Formula & Space group & Case & Theory & Ionization potential [eV] \\
\hline
gallium sesquioxide & - & (100) film, around 12 angstroms thick, outermost gallium swapped out for indium & HSE06@PBE & 7.88 \\
zircon-type yttrium orthoarsenate(110) surface & I41/amd & film thickness 5.0 Å & r2SCAN meta-GGA & 7.92 \\